Simulation summary

(010)-oriented ordered Sn0.5Ge0.5Se0.5Te0.5 surface (space group No. 160), 8.3-Å-thick slab; DFT-LDA; ionisation energy 4.89 eV